Calculated properties

r²SCAN predicts that CuGa2AsSe2 (I-4m2, #119) has a ΔE_f of -0.5 eV per atom.

r²SCAN gives Ti7Ta8PtC16 (P-1, #2) a crystallographic density D_x of 10.51 g/cc, a decomposition energy (negative if stable) of 148 meV per atom, a crystal binding energy relative to isolated atoms of 7.71 eV per atom and a total density of states (TDOS) at E_F of 0.31 per eV per atom.

rev-vdW-DF2 predicts that InSbS4 (P2/m) has a ΔE_f of -0.3 eV per atom.

PET-MAD, by classical dynamics at 300 K predicts that TaRu7 (P-6m2, #187) (temperature: 1600) has a linear thermal expansion coefficient at room temperature from molecular dynamics with a universal interatomic potential of 8.0 10⁻⁶/K.

r2SCAN+rVV10 predicts that Cu2ZnSnTe2Se2 (Fmm2, #42) has a total magnetic moment per atom of 0.0 μB per atom.

r²SCAN gives the (041) surface plane of BaBiO2(NO3) (Cm, #8) a surface energy per unit area of 0.4 J/m^2.

r²SCAN predicts that the (211) surface plane of Nb4V2Si5 (Ibam, #72) has an electron work function of 4.0 eV.

r2SCAN+rVV10 predicts that the (110) surface plane of Ta3Al (Pm-3n, #223) has a surface energy per unit area of 2.7 J/m^2.

r2SCAN+rVV10 predicts that the (110) surface plane of Zr3Ni3Sb4 (I-43d, #220) (alternative termination, non-spin-polarized) (remark: may be polar) has a surface energy per unit area of 1.7 J/m^2.

r²SCAN predicts that tricopper silicide (P6_3/mmc, #194) has a transport spin polarization (negative if minority spins dominate) of 0.00 %, a min. plasma freq. over all directions of 6.83 eV, a largest principal value of the plasma frequency tensor of 7.59 eV, a product of bulk resistivity and electron mean free path of 9.5 10⁻¹⁶ Ω m², a best-axis resistivity scaling figure of merit ρ_0 × λ of 8.3 10⁻¹⁶ Ω m² and a ρλ along the worst axis of 10.2 10⁻¹⁶ Ω m².

HSE06 predicts that alpha-dysprosium(III) sulfide (remark: 4f levels left out) has a calculated minimum direct band gap of 1.30 eV. Experimentally, it has a band gap of 1.77 eV (orthorhombic).

r2SCAN+rVV10 predicts that SrCa(CO3)2 (Pmc21) has a K_0 of 75 GPa.